DFT results

hexagonal GaN, (Mn$_\text{Ga}$ + Be$_\text{i}$) complex, charge +2, spin 2, about Cs symmetry, nucleus: Mn with 4 N at 1.93 to 2.21 Å, part of the defect and with the most spin; hybrid DFT (HSE06) (remark: transition-metal guests' couplings missed their lab check; the orbital term is left out, and may be large); principal ⁵⁵Mn hyperfine value (smallest in size): -39.5 MHz; principal ⁵⁵Mn hyperfine value (middle in size): -79.0 MHz; principal ⁵⁵Mn hyperfine value (largest in size): -125 MHz; core-polarization part of the isotropic ⁵⁵Mn hyperfine coupling: -241 MHz
tetragonal rutile SnO$_2$, Mn$_\text{Sn}$, charge -1, spin 2, about C2h symmetry, nucleus: Mn with 6 O at 1.95 to 2.12 Å, part of the defect and with the most spin; hybrid DFT (HSE06) (remark: transition-metal guests' couplings missed their lab check; the orbital term is left out, and may be large); principal ⁵⁵Mn hyperfine value (smallest in size): -95.0 MHz; principal ⁵⁵Mn hyperfine value (middle in size): -139 MHz; principal ⁵⁵Mn hyperfine value (largest in size): -211 MHz; core-polarization part of the isotropic ⁵⁵Mn hyperfine coupling: -248 MHz